Simulation summary

HSE predicts that a neutral Ga-on-Hf antisite in Hf2MoGa5 (I4/mmm, no. 139) (32-atom cell, from the pure elements) (remark: doubtful: it includes the strain energy of another functional's geometry) has a formation energy of 1.80 eV.

HSE predicts that a neutral vacant Co site in Ru2CoPtAl4 (Cmmm, no. 65) (32-atom cell, from the pure elements) (remark: doubtful: it includes the strain energy of another functional's geometry) has a formation energy of 1.54 eV.

HSE predicts that a neutral As vacancy in IrAsTe (P213) (48-atom cell, from the pure elements) (remark: doubtful: it includes the strain energy of another functional's geometry) has a formation energy of 4.41 eV.

HSE gives a neutral vacant Ga site (next to 2 As and 2 Sb) in In2Ga2AsSb3 (Amm2, no. 38) (32-atom cell, from the pure elements) (remark: doubtful: it includes the strain energy of another functional's geometry) a formation energy of 3.07 eV.

HSE predicts that a neutral vacant Ni site (12-fold site) in TiNi3Si4 (Pmc21, no. 26) (32-atom cell, from the pure elements) (remark: doubtful: it includes the strain energy of another functional's geometry) has a formation energy of 2.06 eV.

N12 gives neutral H at an interstitial site in Li2PtF6 (P42/mnm, no. 136) (36-atom cell, from the pure elements) (remark: doubtful: it includes the strain energy of another functional's geometry) a formation energy of 0.47 eV.

vdW-DF-cx predicts that a neutral vacant In site (site 6 of 8) in ordered InP0.625As0.375 (P3m1, no. 156) (48-atom cell, from the pure elements) (remark: doubtful: it includes the strain energy of another functional's geometry) has a formation energy of 3.64 eV.

r²SCAN+D3(BJ)+SOC gives a neutral Sc-on-Ir antisite (site 1 of 3) in Sc6Ir5Pt (Cmmm, no. 65) (36-atom cell, from the pure elements) a formation energy of 2.77 eV.

HSE gives neutral O at an interstitial site in Si7CGe6 (R3, no. 146) (28-atom cell, from the pure elements) (remark: doubtful: it includes the strain energy of another functional's geometry) a formation energy of -2.01 eV.

SCAN gives a neutral vacant Te site (site 5 of 5) in Sn2Ge4SeTe5 (Pm, no. 6) (48-atom cell, from the pure elements) (remark: doubtful: it includes the strain energy of another functional's geometry) a formation energy of 1.51 eV.

vdW-DF gives neutral interstitial Ga in Zr2GaN (P63/mmc, no. 194) (32-atom cell, from the pure elements) (remark: doubtful: it includes the strain energy of another functional's geometry) a formation energy of 1.04 eV.

GGA-PBEsol gives a neutral vacant In site (site 2 of 7) in In7P2Sb5 (P1, no. 1) (28-atom cell, from the pure elements) a formation energy of 2.41 eV.

r²SCAN+SOC predicts that a neutral vacant Si site (6-fold site) in Y2Au2Si3 (P21/m, no. 11) (28-atom cell, from the pure elements) (remark: doubtful: it includes the strain energy of another functional's geometry) has a formation energy of 0.81 eV.

GGA-PBEsol predicts that a neutral Li vacancy in LiGeBiTe3 (P3m1) (24-atom cell, from the pure elements) has a formation energy of 1.79 eV.

r²SCAN gives a neutral I vacancy (site 2 of 2) in Sr4GeSeI2 (P2/m) (32-atom cell, from the pure elements) a formation energy of 4.00 eV.

GGA-PBEsol predicts that a neutral vacant O site in SrCu3O4 (P4/mmm, no. 123) (32-atom cell, from the pure elements) has a formation energy of 2.18 eV.

GGA-PBEsol predicts that a neutral Hf-on-Pt antisite in HfPtPd2 (P4/mmm, no. 123) (32-atom cell, from the pure elements) has a formation energy of 2.73 eV.

MACE-MPA-0 (machine-learned potential) predicts that a neutral vacant Hf site (site 1 of 2) in Hf3MnN (Cmcm, no. 63) (30-atom cell, from the pure elements) has a formation energy of 3.65 eV.

SevenNet-0 (machine-learned potential) gives a neutral vacant O site in Pb3TeO4I2 (C2, no. 5) (30-atom cell, from the pure elements) a formation energy of 2.93 eV.

SCAN+rVV10 predicts that a neutral vacant O site in ordered Mg0.5Zn0.5O (I-42d, no. 122) (under +0.75% of biaxial strain in the (001) plane, 32-atom cell, from the pure elements) (remark: doubtful: it includes the strain energy of another functional's geometry) has a formation energy of 5.38 eV.

HSE predicts that a neutral vacant F site (site 2 of 8) in CaZn3F8 (Cm, no. 8) (36-atom cell, from the pure elements) has a formation energy of 5.59 eV.

rVV10 gives a neutral F interstitial in Pt3TeS3Se2 (P3m1) (36-atom cell, from the pure elements) a formation energy of -1.28 eV.

HSE predicts that a neutral vacant Si site (9-fold site) in Co6ZrSi4 (P-6m2, no. 187) (33-atom cell, from the pure elements) (remark: doubtful: it includes the strain energy of another functional's geometry) has a formation energy of 4.66 eV.

HSE predicts that a neutral vacant La site (11-fold site) in LiLa3Ti4O12 (Cm, no. 8) (40-atom cell, from the pure elements) (remark: doubtful: it includes the strain energy of another functional's geometry) has a formation energy of 3.06 eV.

r²SCAN predicts that a neutral In-on-Mg antisite in spinel MgIn2Se4 (28-atom cell, from the pure elements) has a formation energy of 2.09 eV.

GGA-PBEsol predicts that a neutral vacant K site (next to 6 I) in K5AuI4 (I4/mmm, no. 139) (30-atom cell, from the pure elements) has a formation energy of 4.22 eV.

SOGGA gives a neutral Mn-on-Co antisite (next to 4 B, 7 Co and 4 Mn) in MnCo3B2 (Fmm2, no. 42) (36-atom cell, from the pure elements) (remark: doubtful: it includes the strain energy of another functional's geometry) a formation energy of -0.15 eV.

GGA-PBEsol predicts that a neutral vacant Si site (site 2 of 2) in SnSi2Ge3 (P-4m2, no. 115) (24-atom cell, from the pure elements) has a formation energy of 1.35 eV.

GGA-PBEsol gives a neutral vacant Ir site (next to 8 Al, 2 Co and 4 Ir) in IrRhCoAl3 (Pmm2, no. 25) (48-atom cell, from the pure elements) a formation energy of 1.51 eV.

BEEF-vdW gives a neutral vacant Cu site (next to 1 Au and 11 Cu) in AuCu4 (Immm, no. 71) (35-atom cell, Cu-rich) (remark: doubtful: it includes the strain energy of another functional's geometry) a formation energy of 0.82 eV.

GGA-PBEsol gives a neutral vacant Ti site (12-fold site) in Ti4Co7Ge3Si3 (R3m, no. 160) (34-atom cell, from the pure elements) a formation energy of 3.15 eV.

HSE predicts that a neutral vacant Ti site (11-fold site) in Ti6AuAs2 (P31m, no. 157) (27-atom cell, from the pure elements) (remark: doubtful: it includes the strain energy of another functional's geometry) has a formation energy of 1.88 eV.